DFT results

When an N atom (in a molecule with no bond to the surface; bonded to 2 C and W; one of 2 alike) of intact adsorbed W(NtBu)2(NMe2)2 on low-cristobalite SiO2 (101) facet carrying trimethylsilyloxy groups at 2.4/nm² and OH at 2.4/nm² (coverage 0.61 per nm²) is calculated with HSE06 ΔSCF on r2SCAN+rVV10 geometries (remark: its lab check passed, but had no case like this; one of several forms of this termination), the EB(N 1s) (adsorbate-free surface E_vac = 0, calibrated to one experimental line) is 402.49 eV.

When an N atom (in Cl4H3N2Si2; bonded to H, N and Si; accepting an H bond from N) of the adsorbed product of the step N-Si(SiCl3)Cl2* + N2H4 → N-Si(SiCl3)Cl(NHNH2)* + HCl (earlier: Si2Cl6 binds at N-H and loses Cl as HCl; SiCl3 = trichlorosilyl) on β-Si3N4(0001) with 6.0 NH2 and 6.0 NH per nm² (coverage 0.67 per nm²) is calculated with HSE06 ΔSCF on r2SCAN+rVV10 geometries (remark: its lab check passed, but had no case like this; the product may have lower forms), the EB(N 1s) (adsorbate-free surface E_vac = 0, calibrated to one experimental line) is 403.83 eV and the XPS chemical shift of N 1s from the substrate component is 3.39 eV.